DFT results

[DFT (r2SCAN)] Sc₆As₂P₃Se (C2/m): real part of the dielectric constant at a wavelength of 633 nm = 10, imaginary dielectric function ε_2(633 nm) = 11